First-principles data

* aqueous-phase [Au(C$_{2}$H$_{3}$O$_{2}$)(OH)(H$_{2}$O)$_{2}$]+, square planar, singlet, ligand bound by 1 carboxyl O; ligand, in any protonation state: acetate: B3LYP-D4/C-PCM with no outer waters Au–O(carboxyl) bond length 1.988 Å, r(Au-OH) 1.950 Å, shortest Au–O$_{w}$ bond distance 2.058 Å, maximum Au–O distance to coordinated water 2.064 Å